Formula  Symmetry  Theory  Bandgap (r2SCAN, SOC not included) [eV]
AgIrS2  P63/mmc  r2SCAN  1.07